1. MoO2Cl2 adsorbed on Ru(0001), with a quarter layer of O in hcp hollows (2×2), coverage 0.99 per nm², intact: rev-vdW-DF2 (remark: at best metastable, as a reacted form is lower in r2SCAN+rVV10) d$_{min}$(Mo_ads-O_surf) 1.99 angstrom
2. SiH$_3$SiH$_2$ on the Si-terminated (10$\bar{1}$2) surface of NbSi$_2$: optB88-vdW//rev-vdW-DF2 (remark: the same calculation in rev-vdW-DF2 missed its lab check; some starts fell apart, so it may be short-lived) E$_f$ (vs. SiH$_4$(g), H$_2$(g)) -1.04 eV
3. rutile TiO2 with 1 Si for Ti in 8 formula units, (101) film clamped to the lattice of SnO2, space group P1, the ideal rutile cell's axes, single domain at 0 K and fixed strain: LDA (remark: the same calculation in r2SCAN+rVV10 missed its lab check; the cell is polar, so this may be a frozen ferroelectric's response; undoped rutile TiO2 comes out much too soft) large-signal ε$_r$ (E ⊥ film plane, ±1 MV/cm) 55.6, polarisation response to a 1 MV/cm field normal to the film, in the less polarisable sense 4.81 μC cm⁻², ESD (1 MV/cm, field normal to film, stiffer sense) 2.38 J/cm³
4. single W atom adsorbed on monolayer MoTe$_2$: rev-vdW-DF2 (remark: the same calculation in r2SCAN+rVV10 missed its lab check on metal adatoms; the adatom is metastable, as it's lower once it enters or rearranges the surface) adsorption energy referenced to the isolated gas-phase atom (negative if bound) -1.748 eV